DFT results

## MnPtMgO4 (Imma)
DFT (PBEsol) results
theoretical energy gap: 0.0 eV

## gallium niobate (110) surface (C2/m), thickness t = 10.8 Å
HSE06@PBE results
IP: 8.4 eV